Computed values

When Sc3Zn4Si4 in Immm (-1.2% uniaxial strain along [010]) is calculated with PET-OMAD-S (machine-learned potential), the mean atomic volume is 16 Å³/atom.
We ran GFN1-xTB (tight binding) on In2Ga2BAs5 in No. 160 and found that its mean atomic volume is 23 Å³/atom.
When C20H20S2 in No. 2 (at a pressure of 0.5 GPa) is calculated with evGW0@r²SCAN, the calculated Eg (direct) is 4.670 eV.
We ran hybrid DFT (HSE06) on RuNi6Cu in No. 123 and found that its mean atomic volume is 11 Å³/atom.
When V6Zn2N in No. 123 is calculated with DFT (LDA), the density of states within about 0.2 eV of the Fermi energy is 0.901 states/eV per atom.
When IrCo4 in No. 12 (uniaxial strain ∥ [100]: -2.4%) is calculated with DFT (PBEsol), the d_max from Co to its first coordination shell is 2.611 Å and the strain averaged over the two transverse directions is 0.532 %.
When MnPdP in No. 59 (up-down-up-down spin configuration) is calculated with DFT (r2SCAN), the maximum site-projected spin moment is 2.134 μB.
When TiNbSe2Te2 in No. 156 is calculated with hybrid DFT (HSE06), the calculated energy band gap is 0.0 eV.